Within r2SCAN, near-interfacial V_O defect with one S atom added, a-Al2O3 on a-InGaZn4O7 (0.2 Å into the amorphous Al2O3 from interface 1) (remark: one site in one model; a nearby site is lower; a lower state of another sort isn't counted; a lower structure may be missing; not checked against measurements) is found to have a detachment energy of sulfur as a free atom, with the charge state staying at +2 of 2.26 eV, an Eb(S) at EF = EV of a-InGaZn4O7 (vs. free S atom, Eb > 0 means bound) of 2.26 eV, a detachment energy of sulfur as a free atom when the Fermi level lies at midgap of amorphous InGaZn4O7 of 2.82 eV and a binding energy of S relative to a free S atom (positive if bound), Fermi level at the CBM of amorphous InGaZn4O7 of 4.14 eV. near-interfacial V_O defect with one S atom added, a-HfO2 on a-In2O3 (0.6 Å into the amorphous In2O3 from interface 1) was studied in r2SCAN (remark: one site in one model; not checked against measurements), where its detachment energy of sulfur as a free atom, with the charge state staying at 0 equals 3.44 eV. Within r2SCAN, near-interfacial V_O defect with one S atom added, a-Al2O3 on a-InGaZnO4 (0.7 Å into the amorphous InGaZnO4 from interface 2) (remark: one site in one model; not checked against measurements) is found to have a detachment energy of sulfur as a free atom, with the charge state staying at +1 of 4.31 eV and a detachment energy of sulfur as a free atom, with the charge state staying at 0 of 5.03 eV. a Si dangling bond (backed by two Ge and one Si) with added S near the interface of HfO2/SiO2 on Si0.75Ge0.25(001) strained to Si (0.6 Å into the Si0.75Ge0.25 from interface 4, the lower (001) face of Si0.75Ge0.25 against SiO2) was studied in HSE06 (remark: one site in one model; the site was built around H, so may be tight; a lower structure may be missing; not checked against measurements), where its detachment energy of sulfur as a free atom, with the charge state staying at 0 equals 2.79 eV. an O vacancy with added S near the interface of amorphous HfO2 on amorphous In3GaZn2O8 (0.5 Å into the amorphous In3GaZn2O8 from interface 1) was studied in HISS (remark: one site in one model; not checked against measurements), where its detachment energy of sulfur as a free atom, with the charge state staying at +1 equals 2.76 eV, its detachment energy of sulfur as a free atom, with the charge state staying at 0 equals 3.56 eV and its binding energy of S relative to a free S atom (positive if bound), Fermi level at the CBM of amorphous In3GaZn2O8 equals 3.56 eV. Within r2SCAN, a Si dangling bond (backed by three Si, a centre of the Pb family) with added S near the interface of Si4O5N2 on Si(001) (0.9 Å into the Si from interface 1) (remark: one site in one model; the site was built around H, so may be tight; a lower structure may be missing; the passivant also bonds to other atoms; a nearby site is lower; a lower state of another sort isn't counted; not checked against measurements) is found to have a detachment energy of sulfur as a free atom, with the charge state staying at 0 of 2.60 eV. a vacant O site with sulfur introduced, located close to where amorphous Al2O3 meets the (001) face of bixbyite In2O3 (0.0 Å into the bixbyite In2O3 from interface 1) was studied in HISS (remark: one site in one model; not checked against measurements), where its detachment energy of sulfur as a free atom, with the charge state staying at 0 equals 5.20 eV, its binding energy relative to an isolated S atom (positive when bound) with the Fermi level at the valence band maximum of bixbyite In2O3 equals -0.63 eV, its S binding energy relative to the gas-phase atom (positive when bound, EF midway between the VBM and CBM of bixbyite In2O3) equals 2.92 eV and its S removal energy referenced to the free atom at EF = Ev + Eg of bixbyite In2O3 (positive if bound) equals 5.20 eV. model 2 of the a-SiO2/a-InGaZnO4 interface with a nearby O vacancy and added S (1.3 Å into the amorphous InGaZnO4 from interface 2) was studied in HSE06 (remark: one site in one model; a lower structure may be missing; includes a wider rearrangement of the stack; an unsure charge correction; its depth differs with its charge; not checked against measurements), where its Eb(S) at EF = EV of a-InGaZnO4 (vs. free S atom, Eb > 0 means bound) equals 6.30 eV and its detachment energy of sulfur as a free atom when the Fermi level lies at midgap of amorphous InGaZnO4 equals 3.68 eV. an O vacancy with added S near the interface of SiO2 on Si3N4 (0.2 Å into the amorphous Si3N4 from interface 1) was studied in HSE06 (remark: one site in one model; the carrier is trapped on other atoms nearby; not checked against measurements), where its binding energy of S relative to a free S atom (positive if bound), Fermi level at the CBM of amorphous Si3N4 equals 3.10 eV. a V_N–S complex near the Si(001)/Si3N4 interface (0.1 Å into the Si from interface 1) was studied in r2SCAN (remark: one site in one model; not checked against measurements), where its detachment energy of sulfur as a free atom, with the charge state staying at +1 equals 6.25 eV, its detachment energy of sulfur as a free atom, with the charge state staying at 0 equals 5.45 eV, its detachment energy of sulfur as a free atom, with the charge state staying at -1 equals 4.92 eV, its binding energy relative to an isolated S atom with the Fermi level at the Si valence band maximum (positive = bound) equals 6.25 eV, its binding energy referenced to a single S atom in vacuum (Fermi level midway between the Si VBM and CBM, positive for exothermic binding) equals 5.97 eV and its E_bind (isolated S atom reference, EF = E_CBM(Si), > 0 if bound) equals 5.39 eV. a regular Si-Si bond site with sulfur added near the interface between SiO2 and a (001)-oriented Si substrate (model 2) (1.9 Å into the Si from interface 1) was studied in HSE06 (remark: one site in one model; not checked against measurements), where its detachment energy of sulfur as a free atom, with the charge state staying at +2 equals 4.01 eV and its detachment energy of sulfur as a free atom, with the charge state staying at +1 equals 3.95 eV. near-interfacial V_O defect with one S atom added, a-HfO2 on a-InGaZn4O7 (0.2 Å into the amorphous HfO2 from interface 1) was studied in HSE06 (remark: one site in one model; includes a wider rearrangement of the stack; not checked against measurements), where its detachment energy of sulfur as a free atom, with the charge state staying at +1 equals 3.15 eV. Within HISS, near-interfacial V_O defect with one S atom added, a-HfO2 on a-InGaZnO4 (0.8 Å into the amorphous InGaZnO4 from interface 1) (remark: one site in one model; a nearby site is lower; a lower state of another sort isn't counted; includes a wider rearrangement of the stack; a lower structure may be missing; not checked against measurements) is found to have a detachment energy of sulfur as a free atom, with the charge state staying at +2 of 2.49 eV and a binding energy of S relative to a free S atom (positive if bound), Fermi level at the CBM of amorphous InGaZnO4 of 3.14 eV. an O vacancy with added S near the interface of amorphous Al2O3 on amorphous InGa3Zn2O8 (0.3 Å into the amorphous InGa3Zn2O8 from interface 1) was studied in HSE06 (remark: one site in one model; includes a wider rearrangement of the stack; a lower structure may be missing; an unsure charge correction; not checked against measurements), where its Eb(S) at EF = EV of a-InGa3Zn2O8 (vs. free S atom, Eb > 0 means bound) equals 5.57 eV and its detachment energy of sulfur as a free atom when the Fermi level lies at midgap of amorphous InGa3Zn2O8 equals 2.71 eV. Within HSE06, near-interfacial V_O defect with one S atom added, a-HfO2 on a-InGa3Zn2O8 (0.2 Å into the amorphous HfO2 from interface 1) (remark: one site in one model; includes a wider rearrangement of the stack; a lower structure may be missing; not checked against measurements) is found to have a detachment energy of sulfur as a free atom, with the charge state staying at +2 of 1.95 eV, an Eb(S) at EF = EV of a-InGa3Zn2O8 (vs. free S atom, Eb > 0 means bound) of 7.54 eV, a detachment energy of sulfur as a free atom when the Fermi level lies at midgap of amorphous InGa3Zn2O8 of 4.68 eV and a binding energy of S relative to a free S atom (positive if bound), Fermi level at the CBM of amorphous InGa3Zn2O8 of 2.30 eV. near-interfacial V_O defect with one S atom added, a-Al2O3 on a-In3GaZn2O8 (0.4 Å into the amorphous Al2O3 from interface 1) was studied in HISS (remark: one site in one model; a lower structure may be missing; the passivant doesn't stay bonded at the defect; its depth differs with its charge; not checked against measurements), where its Eb(S) at EF = EV of a-In3GaZn2O8 (vs. free S atom, Eb > 0 means bound) equals 4.70 eV and its detachment energy of sulfur as a free atom when the Fermi level lies at midgap of amorphous In3GaZn2O8 equals 1.51 eV.